Computed values

Formula  Symmetry  Functional  Result
ZnHfO3  R-3c  PBE0  net moment 0.00 μB per atom
NiS2O6F2  P-3  r2SCAN+U+rVV10  shear modulus 22 GPa; Young's modulus 51 GPa